Simulation summary

## Sc5AlN6 (C2/m)
PET-MAD-S 1.6 (machine-learned potential) results
min. optical phonon freq. at Γ (imag. as negative): 183.5 cm-1

## H₂PbRu₂As₂O₁₀ (#12)
r2SCAN meta-GGA results
remark: not the ground state
magnetic moment: 0.12 Bohr magnetons per atom

## zinc-blende HfN, biaxial ε∥ = +2.4%, (001) plane
DFT (PBEsol) results
mass density: 10.84 g/cm³
average nearest-neighbor distance: 2.125 Å
minimum first-shell distance around Hf: 2.125 Å
d_max from Hf to its first coordination shell: 2.125 Å
out-of-plane strain ε⊥ for the (001) orientation: -2.423 %
experimental value: unstrained HfN (Fm-3m): density 13.8 g/cm³

## LiAg₂Sb (#225)
DFT (PBEsol) results
mass density: 7.828 g/cm³
average nearest-neighbor distance: 2.874 Å
length of lattice vector a: 6.636 Å
⟨d⟩ from the Sb site to its 8 NNs: 2.874 Å

## MgCdSSe (#160), -1.2% axial strain in the [0001] direction
DFT (PBEsol) results
remark: without LO-TO splitting
maximum zone-center phonon frequency (no LO-TO splitting): 342 cm-1

## GaY2BSb4 (Pm)
PET-MAD-S 1.6 (machine-learned potential) results
ΔHf: -0.42 eV/atom

## InGaZnO₄ (#160), biaxial ε∥ = -2.4%, (0001) plane
SevenNet-l3i5 (machine-learned potential) results
strain energy per atom: 11.73 meV/atom
avg. in-plane stress (+ = tension): -6.760 GPa

## HfGeSi₂O₈ (#47)
DFT (PBEsol) results
electron band mass: 0.43 m₀